Calculated properties

* NiCl2(10-14) surface, reaction NiBr* + Cl* + HBr(g) → NiBr2* + HCl(g) at a top Ni atom (originally bonded to 5 Cl), 1.44 nm² supercell: HSE06-D3(BJ)//r2SCAN+rVV10 (remark: not checked against measurements) energy change on ligand uptake -0.18 eV
* (NH2 + H)/AlN(10-10) at full coverage (one NH2 atop each surface Al, one H atop each surface N), band of the bend of NH bonded to Al and Hf (the lower in wavenumber of 2 such; one mode per cell) at the reacting site after the step N-H* + HfCl4 → N-HfCl3* + HCl, 0.9 nm² surface cell: HSE06-D3(BJ) (remark: the product may have lower forms) harmonic vibrational frequency 772 cm^-1
* Q³ α-cristobalite SiO2(101) surface (4.9 SiOH nm⁻²), band of the O-H stretch of weakly hydrogen-bonded OH bonded to Hf and Si (one mode per cell) at the reacting site after the step Hf-O-H* + HfCl4 → Hf-O-HfCl3* + HCl (earlier: HfCl4 binds at O-H and loses Cl as HCl, then H2O replaces the grafted group's Cl with OH, releasing HCl (three times)), 1.6 nm² surface cell: r2SCAN+rVV10 (remark: the product may have lower forms) average bond length for the stretching mode 0.979 angstrom, bond-projected interatomic force constant in Cartesian coordinates 42.9 eV/Å², d_HB(H···O) 2.30 angstrom
* GeCl3CH2CH3···Al(C2H5)2Cl product complex formed by gas-phase ligand exchange between GeCl4 and Al(C2H5)3, S = 0: ωB97X-D3(BJ) S − S(separated reactants) at 298 K and 1 bar -166.0 J/(mol K), r(Cl–Al) for the extra bond linking the two reactants 2.53 angstrom, Cl–Al Mayer BO (additional inter-reactant bond) 0.35, Hirshfeld charge of the first reactant fragment -0.05 e
* GaF3(01-12) at its fivefold site, reaction Ga* + 3 F* + 2 SiI4(g) → Ga vacancy + GaFI2(g) + 2 SiFI3(g) at a top Ga atom (originally bonded to 5 F), 2.01 nm² supercell: HSE06-D3(BJ)//r2SCAN+rVV10 (remark: r2SCAN+rVV10 missed its lab check on which materials etch) overall reaction energy, normalised to the number of atoms removed 2.09 eV
* fluorine-terminated bixbyite-type In2O3(111) with a F surface density of 3.4 nm⁻², reaction In(CH3)* + F* + Al(CH3)3(g) → In(CH3)2* + AlF(CH3)2(g) at a top In atom (originally bonded to 3 O and 3 F), 1.78 nm² supercell: r2SCAN+rVV10 (remark: not checked against measurements; a state may be metastable) energy change on ligand uptake 1.22 eV
* ZnF2 adsorbate on Mo(110): optB88-vdW//rev-vdW-DF2 (remark: the same calculation in rev-vdW-DF2 missed its lab check on binding energies; an adsorbate has partly split; some starts fell apart, so it may be short-lived) G_ads (harmonic), 10 Pa, 200 °C -1.68 eV, G_ads (harmonic), 10 Pa, 300 °C -1.45 eV, G_ads (harmonic), 10 Pa, 400 °C -1.23 eV
* single Cl atom adsorbed on Ni(111): transition-state theory on RPBE (remark: the same calculation in r2SCAN+rVV10 missed its lab check on barriers; only a scale, as the barrier is under 3 kT) Γ_hop per path in the easiest direction at 250 °C 1.7e+11 s⁻¹, Γ_hop per path in the easiest direction at 400 °C 3.2e+11 s⁻¹
* otherwise hydrogen-covered silicon (110) surface, reaction SiH3* → SiH* + H2(g) (elimination from an adsorbed fragment; the group's H leaves with one of its own H atoms) at two bonded surface atoms (Si-SiH3 and Si-H), 1.25 nm² supercell: RPBE//r2SCAN+rVV10 (remark: not checked against measurements; the saddle covers only part of the step) barrier height 2.00 eV, overall energy barrier including desorption (largest rise from any state to a later one) 2.00 eV
* clean GaAs (110), neutral Zn atom on Ga's site, 1.35 nm² supercell: rev-vdW-DF2//r2SCAN+rVV10 (remark: r2SCAN+rVV10 missed its lab check) total-energy difference E_surface layer − E_6th layer 0.06 eV, segregation energy from the sixth atomic layer to the second atomic layer, negative if favourable 0.03 eV, ΔE_seg from layer 6 to layer 3, negative when the atom prefers layer 3 0.02 eV, energy of the atom in the fourth layer relative to the sixth layer 0.00 eV
* the gas-phase dissociative ionization e⁻ + HfCl(OH)3 → HfCl(OH)2⁺ + OH + 2 e⁻: PBE0-D3(BJ)//ωB97X-D3(BJ) (remark: not checked against measurements) thermodynamic energy threshold E_thr at 0 K 12.41 eV
* monoclinic (P21/c) HfO2 with Zr on 25% of the cation sites, with the dopants filling adjacent cation planes in turn, normal to the polar phase's c axis, stress-free, Hf24Zr8O64 cell: DFT-PBEsol shortest pseudocubic lattice parameter 5.106 angstrom, middle pseudocubic lattice parameter 5.183 angstrom, max(a_pc, b_pc, c_pc) 5.280 angstrom